α-NbO₂ by HSE06 => calculated lowest direct band-gap energy E_dir 1.605 eV, shear modulus (VRH average) 99.71 GPa, Young's modulus E in the Hill approximation 263.2 GPa, elastic constant C11 430.1 GPa, elastic constant C12 108.4 GPa, elastic constant C13 176.6 GPa; vs experiment: shear modulus 97.7 GPa (tetragonal, 298 K, Hill average from single-crystal constants, ultrasonic pulse), C11 433 GPa (single crystal, 293 K), C12 93 GPa (single crystal, 293 K), C13 171 GPa (low-temperature phase (distorted rutile), single crystal, low temperature)